DFT results

## MgHgSeTe (R3m, No. 160)
SevenNet-0 (machine-learned potential) results
remark: without LO-TO splitting
highest Γ-point phonon frequency: 228 cm^-1

## SnGeSeTe (R3m, No. 160), -3% biaxial strain in the (0001) plane
MACE-MPA-0 (machine-learned potential) results
remark: doubtful: it relaxed to a cell whose proportions differ from the given one's by over 8%
strain energy Es: 8.051 meV/atom
mean in-plane stress (negative in compression): -1.506 GPa

## intermetallic NbW3Mo2 (Amm2, No. 38), +0.75% uniaxial strain along [010]
PET-MAD-S 1.6 (machine-learned potential) results
strain energy Es: 0.674 meV/atom
σ (uniaxial, tension positive): 1.826 GPa

## Si8CGe7 (Amm2, No. 38), -1% uniaxial strain along [100]
DFT (LDA) results
density of states within about 0.4 eV of the Fermi energy: 0.067 states/eV per atom

## vanadium zirconium nitride (V4ZrN5) (R-3m, No. 166)
DFT (LDA) results
density of states within about 0.2 eV of the Fermi energy: 0.705 states/eV per atom

## HfZrGe2O8 (C222, No. 21)
DFT-PBE results
remark: doubtful: it includes the strain energy of another functional's geometry
enthalpy of formation: -2.4 eV/atom

## B3AlAs2Bi2 (Cm, No. 8)
PET-OMat-S (machine-learned potential) results
remark: without LO-TO splitting
highest Γ-point phonon frequency: 596 cm^-1

## VSSe, ultrathin sheet, -0.5% biaxial strain in its plane
DFT-PBE results
largest local magnetic moment (spin contribution): 0.908 Bohr magnetons
strain energy Es: 0.700 meV/atom
mean in-plane 2D stress (positive = tensile): -0.607 N/m

## HgGaSSe (P-6m2)
rVV10 results
enthalpy of formation: -0.2 eV/atom

## ordered RbCl0.8I0.2 (P4/mmm, No. 123)
r²SCANh results
calculated Eg (direct): 5.028 eV

## M'-yttrium tantalate (P2/c, No. 13)
DFT-PBE results
hole eff. mass (directional harmonic avg.): 2.057 mₑ

## NaPBr4 (Cmcm, No. 63)
PBE+D3(BJ) results
hole eff. mass (directional harmonic avg.): 1.481 mₑ

## CoCuGaSb (Pmc21), +2% biaxial strain in the (001) plane
PW91 results
density of states within about 0.2 eV of the Fermi energy: 0.365 states/eV per atom

## polar orthorhombic hafnia (Pca2_1, No. 29), -1.6% uniaxial strain along [010]
PET-MAD-S 1.6+D3(BJ) (machine-learned potential) results
strain energy Es: 3.061 meV/atom
σ (uniaxial, tension positive): -5.437 GPa

## α-germanium telluride, +0.8% biaxial strain in the (11-20) plane
PET-OMat-S (machine-learned potential) results
strain energy Es: 0.623 meV/atom
mean in-plane stress (negative in compression): 0.409 GPa

## Hf2TiGeO8 (Cm, No. 8), +1% biaxial strain in the (001) plane
optB88-vdW results
calculated band gap: 3.0 eV

## cadmium sulphide (P6_3mc, No. 186)
DFT (LDA) results
calculated band gap: 0.8 eV
experimental value: CdS (hexagonal (greenockite)): band gap = 2.42 eV (direct)

## B4 magnesium oxide, at 4.5 GPa
DFT-PBEsol results
hole eff. mass (directional harmonic avg.): 0.845 mₑ

## Nb3AlC2 (P63/mmc)
DFT (r2SCAN) results
atomic volume: 13 A^3/atom

## In2GeSiO7 (Cm)
DFT (r2SCAN) results
static εr: 10

## lead zirconium tin oxide (Pb2ZrSnO6) (Amm2, No. 38)
DFT (r2SCAN) results
atomic volume: 14 A^3/atom

## ZrSiC2 (P6_3mc, No. 186), +1% biaxial strain in the (0001) plane
GW (G₀W₀@PBEsol) results
calculated Eg (direct): 1.250 eV

## rock-salt lead telluride (Fm-3m, No. 225)
PBEsol0 results
calculated Eg (direct): 1.497 eV
experimental value: smallest direct gap = 0.32 eV (rocksalt, 300 K, direct)

## ordered Cd0.5Zn0.5O (P-4m2, No. 115), +0.75% uniaxial strain along [100]
revPBE+D3 results
strain energy Es: 0.211 meV/atom
σ (uniaxial, tension positive): 0.591 GPa

## cobalt titanium ruthenium silicide (Co2TiRuSi8) (Pmm2, No. 25), on the lattice of Co2NiRuSi8
DFT (r2SCAN) results
density of states within about 0.4 eV of the Fermi energy: 0.342 states/eV per atom

## gold bismuth hydride (AuBiH4) (Cmmm, No. 65)
DFT (LDA) results
density of states within about 0.2 eV of the Fermi energy: 0.250 states/eV per atom

## TaNbO5 (Cm), +4.5% shear strain between [100] and [010]
DFT (r2SCAN) results
strain energy Es: 2.096 meV/atom
shear stress: 1.063 GPa

## Cd3ZnTe2Se2 (Cmm2, No. 35), +1.5% uniaxial strain along [010]
Stillinger-Weber (force field) results
atomic volume: 30 A^3/atom

## MnSbSe2I (C2/m, No. 12), +4.5% biaxial strain in the (001) plane
DFT-PBE results
net spin moment: 1.0 μB/atom

## cubic PbTiO3 (Pm-3m), started as Pmmm
hybrid DFT (HSE06) results
calculated band gap: 2.7 eV

## copper silver fluoride (Cu2AgF4) (Cmmm, No. 65)
DFT-PBE results
enthalpy of formation: -1.1 eV/atom

## CSi2O6 (C2)
DFT-PBEsol results
hole eff. mass (directional harmonic avg.): 2.696 mₑ
G_VRH: 61.77 GPa
Hill-averaged Young's modulus: 147.2 GPa
Poisson's ratio (Voigt–Reuss–Hill average): 0.192
isotropic aggregate VP: 7.444 km/s